Cd₁₆InGe₈Si₈P₃₁ (P1, no. 1) by r2SCANh -> mean atomic volume 22.0 Å^3/atom